DFT results

the step in which adsorbed CH2CHCHCH2 and adsorbed O react to give adsorbed CH2CHCCH2 and adsorbed OH on Ru(10-15) was studied in r2SCAN+rVV10//rev-vdW-DF2 (remark: not checked against measurements), where its ΔE_rxn (species adsorbed separately) equals 0.65 eV.
the gas-phase dissociative ionization e⁻ + Ir(Me-amd)(CO) → Ir(Me-amd) + CO⁺ + 2 e⁻ (Me-amd: N,N'-dimethylacetamidinato) was studied in r2SCAN-D4//ωB97X-D3(BJ) (remark: not checked against measurements), where its thermochemical threshold at 0 K equals 17.44 eV.